Within r2SCAN with HSE06 band edges, the point defect P_i in pseudocubic Si3P4 (space group P-43m) (in the growth that favours it most) (remark: further charges may be stable) is found to have a formation energy with Fermi level at valence band top (charge -1) of 4.05 eV.
Si on Mg's site in Ca4MgSi2N6 (space group Fddd) was studied in r2SCAN with HSE06 band edges (remark: further charges may be stable), where its zero phonon line (hole capture at charge 0) equals 2.33 eV, its relaxation energy (hole capture at charge 0) equals 1.48 eV, its mean phonon energy (hole capture at charge 0) equals 44 meV, its lower bound on the Huang Rhys factor (hole capture at charge 0) equals 33.5, its classical barrier to nonradiative capture (hole capture at charge 0) equals 0.12 eV and its emission peak if radiative (hole capture at charge 0) equals 0.85 eV.
Within r2SCAN, the (11-3) surface of Sr2NdBiO6 (space group P21/c) (ending in O (out of 3 O) over 2 O (out of 3 O) and O) is found to have an outer atoms move out from slab middle (O) of -0.45 Å.
F on S's site in Mg2TeS (space group P3m1) was studied in r2SCAN+rVV10 with HSE06 band edges, where its zero phonon line (hole capture at charge 0) equals 1.98 eV, its relaxation energy (hole capture at charge 0) equals 1.05 eV, its mean phonon energy (hole capture at charge 0) equals 26 meV, its lower bound on the Huang Rhys factor (hole capture at charge 0) equals 40.3, its classical barrier to nonradiative capture (hole capture at charge 0) equals 0.21 eV and its emission peak if radiative (hole capture at charge 0) equals 0.93 eV.
a (101)-oriented BiAu2Er5 surface (space group I4/mcm) (outermost layer Au, subsurface Er) was studied in r2SCAN, where its work function equals 3.5 eV.
The point defect Ho_Ca in Sr6CaZrB6O18 (space group R-3) was studied in r2SCAN with HSE06 band edges (remark: further charges may be stable; 4f levels left out), where its transition level above valence band (+1/0) equals 4.57 eV and its transition level below conduction band (+1/0) equals 1.51 eV.
Within r2SCAN with HSE06 band edges, As on Si's site in FeSi2 (space group Cmce) (site 16g at 0.13 0.23 0.45, in the growth that favours it most) is found to have a formation energy with Fermi level at valence band top (charge +1) of 0.23 eV.
Within r2SCAN with HSE06 band edges, the point defect F_O in Y2Ba2O5 (space group C2/m) (site 2a at 0 0 0, in the growth that favours it most) is found to have a formation energy with Fermi level in mid gap of -1.02 eV.